First-principles data

Crystal & Space group & System & Theory & ΔEf [eV] \\
\hline
SiC & P3m1, No. 156 & neutral interstitial H, 40-atom cell, from the pure elements & PBEsol & 2.75 \\